Calculated properties

compound  space group  system  functional  remark  result
CaAuP  No. 194  -  r2SCAN meta-GGA  without LO-TO splitting  ω_max(Γ) 234 cm-1
Ga2AlNP2  No. 119  uniaxial strain ε = +1.5% along [001]  PBEsol+D3(BJ)  -  calculated smallest valence-to-conduction band gap at the same k-point 0.524 eV
H4CuO2Br2  No. 12  -  PBEsol+U  not the ground state; doubtful  harmonic mean of the directional hole effective masses 1.471 m_e
Rb2NbF4  No. 139  -  DFT-LDA  -  calculated band gap 0.00 eV